Calculations on Ag1 Al1 Zr1 (#189) with DFT-r2SCAN yield a mean density of states in a window of roughly ±0.2 eV centred on EF of 0.350 states/eV per atom, a shear modulus (VRH average) of 58.64 GPa, an E_Hill of 151.6 GPa, an elastic stiffness c11 of 189.5 GPa, an elastic stiffness c12 of 79.29 GPa and an elastic stiffness c13 of 95.71 GPa.